Calculated properties

With HSE06 ΔSCF on r2SCAN+rVV10 geometries, we obtain for a C atom (in C4H9AlO; bonded to O and 2 C) of the adsorbed product of the step O-AlMe(OiPr)* + H → O-AlMe(OCMe2)* + H2 (earlier: AlMe2(OiPr) monomer binds at O-H and loses Me as CH4) on α-cristobalite SiO₂(101) with 4.9 Q³ silanols/nm² (surface coverage 0.61 nm⁻²) (remark: its lab check passed, but had no case like this; the product may have lower forms; about the mean of a spin-split line) a core-level C 1s binding energy (from the vacuum level of the adsorbate-free surface, calibrated to one measured line) of 291.44 eV.
Calculations on gaseous PFCl2⁻ (doublet, anion of: dichlorofluorophosphine) with ωB97X-D3(BJ) yield a P-F distance of 1.606 Å, a P-Cl distance (center to ligand) of 2.355 Å, a Cl-P-Cl angle of 178 degrees and a Cl-P-F angle of 89 degrees.
With r2SCAN+rVV10, we obtain for 50% Zr-substituted polar orthorhombic HfO₂ (Pca21) with layer-by-layer dopant filling of adjacent cation planes normal to b (free of stress, Hf₁₆Zr₁₆O₆₄ per cell, coherent 180° polarization switching through the tetragonal (t) phase) (remark: this method missed its lab check; real films switch at far lower fields) an intrinsic coercive field from the path's steepest slope (forward) of 15.1 MV/cm and an intrinsic coercive field from the path's steepest slope (backward) of 15.1 MV/cm.
With binary-encounter-Bethe (BEB) theory on Hartree-Fock orbitals with an ωB97M-V threshold, we obtain for gaseous Ir(C5Me5)(CO)2 (name: dicarbonyl(pentamethylcyclopentadienyl)iridium) (remark: not checked against measurements; Hartree-Fock's electronic state may differ from DFT's) a total electron-impact ionization cross section at 8 eV of 0.315 Å², a total electron-impact ionization cross section at 10 eV of 0.972 Å², a total electron-impact ionization cross section at 12 eV of 2.17 Å², a total electron-impact ionization cross section at 15 eV of 4.47 Å², a total electron-impact ionization cross section at 20 eV of 10.8 Å² and a total electron-impact ionization cross section at 30 eV of 21.3 Å².
Calculations on ZrO₂:(In,Nb) in the polar Pca2₁ phase, on 6.25% and 6.25% of cation sites respectively (zero external stress, single Zr₂₈In₂Nb₂O₆₄ SQS cell, concerted ferroelectric switching by O migration across the cation layers via Pbcm) with DFT (LDA) (remark: the same calculation in r2SCAN+rVV10 missed its lab check; real films switch at far lower fields) yield an intrinsic coercive field from the path's steepest slope (forward) of 14.2 MV/cm and an intrinsic coercive field from the path's steepest slope (backward) of 13.9 MV/cm.
With a collision-limit estimate on PBE0-D3(BJ) with Lindemann falloff, we obtain for the gas-phase reaction [CH3][N]1[SiH]2[N]([CH3])[C]12[CH3] → [CH3][N]1[Si]2[N]([CH3])[C]12[CH3] + H (remark: not checked against measurements) a log10 of an upper bound on the rate constant in s⁻¹ (300 °C, in 100 Pa of N2) of -9.6.
With rev-vdW-DF2, we obtain for the reaction Ti(N(CH3)2)4(g) + 3/2 [AlCl3]2(g) + 5/2 H2(g) → Al3Ti(s) + 4 CH3NCH2(g) + 9 HCl(g) (remark: this method missed its lab check, putting depositions too far uphill) an electronic reaction energy of 15.91 eV, a reaction free energy with each gas at 1 bar (200 °C) of 9.72 eV, a reaction free energy with each gas at 1 bar (300 °C) of 8.58 eV and a reaction free energy with each gas at 1 bar (400 °C) of 7.43 eV.
Calculations on the cobalt vacancy at the edge dislocation of the basal ⟨a⟩ slip system in Co in P6₃/mmc, no. 194 (Burgers vector b = 1/3⟨11-20⟩, dislocation line ∥ ⟨1-100⟩, glide plane (0001), defect spacing along the line 8.7 Å) with r2SCAN on RPBE geometries (remark: this method missed its lab check in other metals; this method wrongly puts fcc cobalt below hcp) yield a binding energy to the dislocation (positive if they attract) of 0.56 eV.
Calculations on a Sb–H defect pair (Sb(Si)–Hᵢ) in zinc-blende SiGe (alloy with ordered site occupancy, spin-only moment 0 μ_B at charge state +2, 1 μ_B at charge state +1, higher-energy metastable configuration at charge state +1) with r2SCAN + one-dimensional multiphonon theory with HSE06 coupling (remark: one charge is never the lowest (negative U); the pair isn't bound at some charges; from an extrapolated curve; other routes probably dominate; such values missed their lab check badly, and real capture can be far faster) yield a direct multiphonon capture cross-section at 300 K (electron capture at charge +2) of 1.4e-20 cm².
With DD-PBE0, we obtain for substitutional F at the O site in a-InGaZnO with In:Ga:Zn = 2:2:1 (O site, originally CN = 4 with r(Zn–O) = 1.98, 1.99 Å and r(In–O) = 2.13, 2.33 Å) (remark: a learned potential made the glass; not checked against measurements; one site in one model) a transition level below conduction band (+1/-1) of 0.04 eV.
Calculations on the gas-phase reaction Zn(NiPr2)2 → Zn(NiPr2) + NiPr2 with a collision-limit estimate on ωB97M(2)//PBE0-D3(BJ) (remark: not checked against measurements) yield a log10 of an upper bound on the high-pressure rate constant in s⁻¹ (200 °C) of -14.2, a log10 of an upper bound on the high-pressure rate constant in s⁻¹ (300 °C) of -8.0 and a log10 of an upper bound on the high-pressure rate constant in s⁻¹ (400 °C) of -3.6.
With PBE0-D3(BJ)//ωB97X-D3(BJ), we obtain for ion-pair production in the gas phase (e + MoO(NH₂)₂ → Mo(NH₂)₂⁺ + O⁻ + e) (remark: not checked against measurements; a ground state's spin is unsure) a thermochemical threshold energy at 0 K of 11.66 eV.
With PBEsol (partly with r2SCAN force constants) + T-matrix and Boltzmann transport, we obtain for Fe on Si's site in 4H-SiC in P63mc (4H polytype, hexagonal (h) Si site, charge -1, 5 unpaired electrons, no free-carrier scattering, 1e20 defects/cm³) (remark: the same calculation in r2SCAN missed its lab check on dopants that give free carriers; leaves out scattering by the defect's spin or reorientation) a mean phonon-defect scattering rate from the mass change alone (2 THz) of 0.088 ns⁻¹, a mean phonon-defect scattering rate from the mass change alone (3 THz) of 0.53 ns⁻¹, a mean phonon-defect scattering rate from the mass change alone (4 THz) of 2.2 ns⁻¹, a mean phonon-defect scattering rate from the mass change alone (6 THz) of 30 ns⁻¹, a mean phonon-defect scattering rate from the mass change alone (8 THz) of 84 ns⁻¹ and a mean phonon-defect scattering rate from the mass change alone (12 THz) of 40 ns⁻¹.
With DFT-HSE06, we obtain for a N dopant on a S site (N(S)) in 2H-MoS₂ (2H polytype, at the measured lattice, charge 0, C3v symmetry, local vibrational mode: the 3rd highest of 3, mostly of atoms other than the defect's N, in a phonon gap) (remark: its lab check passed, but had no case like this) a harmonic wavenumber of 251 cm-1.
Calculations on an O atom (bonded to 4 In; 3.34 Å from the defect) at an O vacancy (charge 0; the missing O was bonded to 3 In; nearest metals In at 1.9 Å, In at 2.0 Å, In at 2.3 Å, In at 3.5 Å and In at 3.8 Å) in amorphous In-Ga-Zn oxide (In:Ga:Zn = 10:1:1) with DFT-r2SCAN (remark: such values missed their lab check; a learned potential made the glass; it may ionize in a larger cell) yield a quadrupole coupling C_Q of ¹⁷O of 2.63 MHz and a field-gradient asymmetry η of 0.78.
With ωB97X-D3(BJ), we obtain for the gas-phase ligand exchange Cu(iPr-amd) + AlH(CH3)2 → CuH + Al(iPr-amd)(CH3)2 (iPr-amd: N,N'-diisopropylacetamidinate) a Cu-H distance (new bond in the first product) of 1.49 Å, a Cu-H Mayer bond order (new bond in the first product) of 1.02, a Hirshfeld charge on the Cu in the first product of 0.20 e, a Al-N distance (new bond in the second product) of 1.94 Å, a Al-N Mayer bond order (new bond in the second product) of 1.30 and a Hirshfeld charge on the Al in the second product of 0.47 e.
With r2SCAN+rVV10//rev-vdW-DF2, we obtain for C₂H₂ on the Al/Rh-terminated (110) surface of RhAl (remark: the same calculation in rev-vdW-DF2 missed its lab check) an adsorption energy (negative if bound) of -2.67 eV and a formation energy (against CH4(g) and H2(g)) of 2.24 eV.
Calculations on Si dangling bond back-bonded to two Si and one O near the Al₂O₃/Si(001) interface (0.6 Å into the Si from interface 1, the upper (001) face of Si against Al2O3, total charge 0, reaction: Si• + HF → Si-F + H) with RPBE + transition-state theory with a kT/h prefactor (remark: one path at one site in one model; a route with other bond changes is lower; the released atom ends up bonded, not free; not checked against measurements) yield a log10 of the zero-point-corrected forward rate per second (at 125 °C) of -1.0, a log10 of the zero-point-corrected forward rate per second (at 400 °C) of 4.9, a log10 of the zero-point-corrected reverse rate per second (at 125 °C) of -4.3 and a log10 of the zero-point-corrected reverse rate per second (at 400 °C) of 3.0.
Calculations on MoSi2 in I4/mmm (C11b structure, in tension along [110], other stresses relaxed) with DFT-r2SCAN yield a stiffness of the softest long-wavelength acoustic wave (at 10% tensile strain) of 109.7 GPa.
Calculations on missing O atom with 2 F atoms added, near the boundary of amorphous HfO₂ on amorphous InGaZnO₄ (within non-crystalline InGaZnO₄, 6.3 Å from interface no. 1) with DFT-r2SCAN (remark: one site in one model; shallow levels aren't counted) yield a stable charge across the gap of amorphous InGaZnO4 of 0.00 e.
With LAK + Boltzmann transport with a constant mean free path, we obtain for Hf2Ni2Sn in P4/mbm (r2SCAN structure) (remark: the same calculation in r2SCAN missed its lab check; so anisotropic that a polycrystal's value can lie far from the mean) an apparent carrier density from the size of the mean Hall coefficient at 295 K of 1.27 ×10²² cm⁻³ and a Hall mobility at 295 K per nm of mean free path of 2.82 cm²/(V s).
Calculations on an O atom (bonded to 1 In, 1 Ga and 2 Zn; 3.26 Å from the defect) at interstitial H (charge -1; as H on metal; nearest metals Zn at 1.8 Å, In at 1.9 Å, Zn at 2.5 Å, In at 3.4 Å and Zn at 3.5 Å) in a-InGaZnO₄ model prepared by cooling at 3 K/ps with DFT-r2SCAN (remark: not checked against measurements; a learned potential made the glass; usually not the lowest form at this charge; includes a lasting rearrangement of the glass; without the cell's charged background, about 0.2 eV higher per unit of positive charge; with the core hole its sign may differ) yield an initial-state O 1s binding-energy shift (relative to its element's mean in the defect-free film) of 0.59 eV and an initial-state O 1s binding-energy shift (relative to the same atom without the defect) of 0.20 eV.
Calculations on an isolated neutral Cu–Tc atom pair (head-on impact, CM-frame energies, lowest electronic state obtained) with scalar-relativistic ωB97M-V (remark: not checked against measurements) yield a distance of closest approach (at 1000 eV) of 0.606 Å and a distance of closest approach (at 3000 eV) of 0.4309 Å.
With LAK, we obtain for Ca₂MgPd₂ in Immm, no. 71 (crystal structure from r²SCAN, cell edges a, b, c in order of increasing length) a product ρλ of resistivity and mean free path (constant mean free path, along a) of 12.4 ×10⁻¹⁶ Ω m², a product ρλ of resistivity and mean free path (constant mean free path, along b) of 14.2 ×10⁻¹⁶ Ω m², a product ρλ of resistivity and mean free path (constant mean free path, along c) of 16.8 ×10⁻¹⁶ Ω m² and a product ρλ of resistivity and mean free path (constant mean free path, from the conductivity's mean over directions) of 14.2 ×10⁻¹⁶ Ω m².